r²SCAN gives the 13 O atoms (those within 4 Å of the defect) at interstitial H (charge -1; as H on metal; nearest metals Zn at 1.6 Å, Zn at 1.8 Å, In at 2.7 Å, In at 2.7 Å and Zn at 3.2 Å) in InGaZnO4 (amorphous) (remark: not checked against measurements; a learned potential made the glass; usually not the lowest form at this charge; includes a lasting rearrangement of the glass; without the cell's charged background, about 0.2 eV higher per unit of positive charge) a mean initial-state O 1s binding-energy shift (relative to the same atoms without the defect) of -0.12 eV.